DFT results

According to r2SCAN+rVV10, the reaction Si-O + H2O → Si-OH + H-O of one molecule with one Si-O bond in non-crystalline SiO2 with 1 mol of OH per 6 mol of Si (simulation cell Si36O75H6) (final state, one representative site with initial d(Si–O) = 1.62 Å and ∠Si–O–Si = 131°, attacked Si neighbors 4 O, leaving O neighbors 2 Si) (remark: the glass is a bond-switching model) has a separation between the Si under attack and the departing O of 2.45 Å, a Si–O_mol distance at the attacked Si of 1.63 Å, an O(molecule)–H(transferred) distance of 2.84 Å and an O(leaving)–H(transferred) distance of 0.99 Å.
At the HSE06 on r2SCAN geometries level, Cu on Si's site at the Si core of the basal 90° Shockley partial in SiC (P63mc) (4H polytype, Burgers vector 1/3⟨1-100⟩, line along ⟨11-20⟩, glide plane (0001), core structure: glide set, with the double-period reconstruction, one defect per 12.3 Å of line) (remark: the same calculation in r2SCAN missed its lab check in Si; the clean core has a lower form, which was corrected for) shows a defect–dislocation binding energy at EF = EV + 0.6 eV, positive for attraction of 3.59 eV and a defect–dislocation binding energy at EF = EV + 2.91 eV, positive for attraction of 1.58 eV.
According to RPBE//rev-vdW-DF2, the reaction Ni(PF3)* → Ni* + PF3* on Ni-terminated δ-Ni2Si(100) (axes b < a < c) has a forward activation barrier from the adsorbed reactant of 0.79 eV.
At the ωB97M-V//ωB97X-D3(BJ) level, gaseous butyrolactone (name: γ-butyrolactone) shows a vertical ionization energy of 10.26 eV and an adiabatic ionisation energy of 9.90 eV.